First-principles data

Crystal  System  Functional  Remark  Result
hydroxylated α-cristobalite SiO2(101) with 4.9 single silanols per nm²  reaction O-H* + GaMe3 → O-GaMe2* + CH4 (first ligand exchange), A = 1.63 nm² per surface cell  transition-state theory on ωB97M-V//r²SCAN+rVV10 with a CCSD(T) cluster correction  r2SCAN+rVV10 missed its lab check on barriers  log10 of the gas-surface reaction rate in s⁻¹ per free site at a reactant gas pressure of 1 Torr and 100 °C -0.8; log10 of the gas-surface reaction rate in s⁻¹ per free site at a reactant gas pressure of 1 Torr and 200 °C -0.6; log10 of the gas-surface reaction rate in s⁻¹ per free site at a reactant gas pressure of 1 Torr and 300 °C -0.3; log10 of the gas-surface reaction rate in s⁻¹ per free site at a reactant gas pressure of 1 Torr and 400 °C -0.2; log10(k/s⁻¹) from the adsorbed state at 100 °C 1.9; log10(k/s⁻¹) from the adsorbed state at 200 °C 4.3
(110) surface of silicon with every outermost atom terminated by a single hydrogen atom  etch step (*Si)(*SiH)2SiCl + HCl(g) → (*SiH)2SiCl2 + *SiH (HCl breaking the Si-Si back bond), simulation cell of 1.25 nm²  transition-state theory on HSE06-D3(BJ)//r²SCAN+rVV10  r2SCAN+rVV10 missed its lab check on barriers  log₁₀[r(1 Torr, 25 °C)/s⁻¹] for reaction from the gas phase (r per free site) -31.5; log₁₀[r(1 Torr, 250 °C)/s⁻¹] for reaction from the gas phase (r per free site) -16.4; log₁₀[r(1 Torr, 600 °C)/s⁻¹] for reaction from the gas phase (r per free site) -8.3; log10(k/s⁻¹) for barrier crossing from the adsorbed state at 25 °C -25.5; log10(k/s⁻¹) for barrier crossing from the adsorbed state at 250 °C -9.3